DFT results

formula & space group & case & theory & mean atomic volume [A^3/atom] \\
\hline
cubic RbCrBr$_{3}$ & Pm-3m & - & PBE & 30.0 \\
monoclinic Nd$_{3}$CNCl$_{2}$ & Cm & - & r²SCAN+rVV10 & 22.0 \\
Cu2ZnSi & I4/mmm & no spin & r2SCAN & 12.4 \\
ZrTi2AlSi & I4/mmm & - & r2SCAN & 17.1 \\